First-principles data

With TASK, we obtain for near-interfacial V_O in model 2 of an amorphous SiO2/InGaZnO4 bilayer, both layers amorphous (d_int = 1.2 Å (in a-InGaZnO4, from interface #1)) (remark: one site in one model; shallow levels aren't counted; the defect moves or rebonds away from this site; a nearby site is lower; a lower structure may be missing) an equilibrium charge state for EF = E_VBM of a-InGaZnO4 of 2 e and a q(EF = E_CBM), a-InGaZnO4 of 0.00 e. With r2SCAN, we obtain for V_O with 2 N substituting for 2 adjacent O, near the amorphous Al2O3/amorphous InGaZnO4 interface (d_int = 0.4 Å (in a-Al2O3, from interface #2)) (remark: one site in one model; shallow levels aren't counted; a nearby site is lower; a lower state of another sort isn't counted; the defect moves or rebonds away from this site; includes a wider rearrangement of the stack) an equilibrium charge state for EF = E_VBM of a-InGaZnO4 of 4 e and a q(EF = E_CBM), a-InGaZnO4 of 2 e.